First-principles data

Q: What does PBEsol+DMFT give for neutral Li on the Ru site in RuSc2LiO6 (P21/c) (40-atom cell) (remark: not the ground state)?
A: The largest local d moment surviving at long times in the paramagnet is 1.544 μB and the max. instantaneous d moment is 2.145 μB.

Task: estimate the PBEsol+DMFT result for IrFe5 (100) (Cmmm) (4.0 Å film).
Answer: largest local d moment surviving at long times in the paramagnet 2.556 μB and max. instantaneous d moment 2.785 μB